Computed values

| compound | space group | case | method | result |
|---|---|---|---|---|
| CaIr2SiGe | I4mm, No. 107 | - | PBEsol | density of states within about 0.4 eV of the Fermi level 0.304 states/eV per atom |
| W2Ir3Co3 | P-6m2, No. 187 | substitutional Rh on the Ir site (Rh_Ir), 16.7% Rh substitution | HISS | density of states within about 0.4 eV of the Fermi level 0.283 states/eV per atom; spin polarisation near the Fermi level -7.70 %; net spin moment of the cell 9.798 μB; largest spin moment on one atom 1.969 μB |